Calculations on an extra Al atom in amorphous Al2SiO5 (charge +3, Fermi level at mid-gap, mean over cells' lowest sites) with HSE06 on r2SCAN geometries (remark: not checked against measurements; a learned potential made the glass) yield a dissolution energy with respect to a free Al atom of -5.36 eV.

Calculations on W on Pt's site in Pt [Fm-3m] with PBEsol (remark: this method missed its lab check) yield a change in defect formation energy at -1.5% volumetric strain under hydrostatic deformation of 3 meV, a change in defect formation energy at +1.5% volumetric strain under hydrostatic deformation of -2 meV, a ΔE_f at -2% biaxial strain in the (111) plane of 64 meV, a ΔE_f at +2% biaxial strain in the (111) plane of 60 meV, a change in defect formation energy at -1% strain under uniaxial stress along [100] of 2 meV and a change in defect formation energy at +1% strain under uniaxial stress along [100] of 1 meV.

With rev-vdW-DF2 on r2SCAN+rVV10 geometries, we obtain for one NH3 molecule in amorphous Si28B6P4O75 (BPSG, 3 B : 2 P : 14 Si) (lowest-energy site in one cell, centered 2.18 Å from the nearest atom of the pristine glass, shortest contact N–B 1.67 Å) (remark: not checked against measurements; the glass is a bond-switching model) an incorporation energy E_inc (free-gas reference, negative means bound) of -0.99 eV.

With PBEsol, we obtain for the W(110)/TiN(001)/W(110) stack (bcc W, 6 atomic planes of rocksalt TiN) (stack listed bottom to top, 15:12:15 surface unit cells, maximum strain 2.2%, twist between close-packed rows of successive crystals 8° then 8°) (remark: the same calculation in r2SCAN missed its lab check; an idealized interface) an adhesion strength as work of adhesion, TiN to overlying W of 2.71 J m⁻².

With harmonic transition-state theory on rev-vdW-DF2, we obtain for the step H2O* + F* → HF* + OH* on Mo(110) with a preadsorbed F coverage of 10.7 nm⁻² (slab area 1.12 × 10⁻¹⁴ cm² per cell) (remark: this method missed its lab check on clean surfaces' barriers; the layer rearranges into a higher form than its reference, and a lower one may exist; the layer has a lower arrangement that the search missed) a log10(k_f/s⁻¹) at 200 °C, per site at unit coverages of 7.1, a log10(k_f/s⁻¹) at 300 °C, per site at unit coverages of 8.4 and a log10(k_f/s⁻¹) at 400 °C, per site at unit coverages of 9.4.

Calculations on the reaction H* + H* → H2(g) (recombinative desorption) at neighbouring atoms of two dimers in one row (Ge-H and Sn-H) on otherwise clean Ge(001)-2×1 (2.56 nm² cell) with r2SCAN+rVV10 yield a zero-point energy difference between transition state and initial state of -0.09 eV and a change in zero-point energy on reaction to the separated products of -0.10 eV.

Calculations on a Pd-on-C substitution in 4H-SiC [P63mc] (Wyckoff 2b site, 4-fold coordinated by Si, mean neighbour distance 1.88 Å) with DD-RSH-CAM yield a r_min(Pd–Si), charge state q = +1 of 2.24 Å, a magnitude of the Pd displacement from its lattice site for defect charge +1 of 0.43 Å, a r_min(Pd–Si), charge state q = 0 of 2.25 Å, a magnitude of the Pd displacement from its lattice site for defect charge 0 of 0.49 Å, a r_min(Pd–Si), charge state q = -1 of 2.25 Å and a magnitude of the Pd displacement from its lattice site for defect charge -1 of 0.46 Å.

Calculations on tetrakis(dimethylamido)hafnium adsorbed on a full inhibitor layer of acetylacetone (enol) (bound by Hacac + NH2* → C5H7O2* + NH3; 3.4 per nm²) on NH2/NH-terminated amorphous Si3N4 (4.3 NH2/nm², 4.3 NH/nm²) (1.16 nm² of surface per supercell) with r2SCAN+rVV10 (remark: one patch of a glass that a learned potential made; the slab has a lower form) yield a smallest separation between an Hf atom of the molecule and an O atom of an inhibitor of 2.34 Å, a h(Hf) of the precursor above the uppermost heavy atom of the unperturbed layer of 2.3 Å and a net molecular charge in the adsorbed state (Bader partitioning) of -0.01 e.